Zr substituting for Hf in HfAt4 in P-1 (1 in 6) was studied in HSE06+D3(BJ), where its calculated largest energy gap near the Fermi level equals 2.214 eV and its calculated E_gap (HOMO-LUMO) equals 2.214 eV.

The (101) surface of Y5NiAu4 in P4/mmm (3.4 Å film) was studied in r2SCAN meta-GGA, where its ⟨d_NN⟩ equals 2.703 Å, its distance between the top and bottom atomic planes of the slab equals 2.688 Å and its minimum nearest-neighbour distance equals 2.534 Å.

An Y-for-Lu substitution in scheelite-type lutetium vanadate (1 in 4) was studied in r2SCAN meta-GGA, where its a equals 4.984 Å, its c-axis length equals 11.04 Å, its average bond length at the dopant site (8 nearest neighbors) equals 2.353 Å and its ΔV/V (per-atom volumes) equals 1.063 %.

Within DFT (PBEsol), a Br-for-Te substitution in Sc7Te in #63 (1 in 4) (remark: doubtful: it relaxed to a cell whose proportions differ from the given one's by over 8%) is found to have a near-Fermi-level density of states (DOS, window half-width ≈ 0.4 eV) of 1.297 states/eV per atom.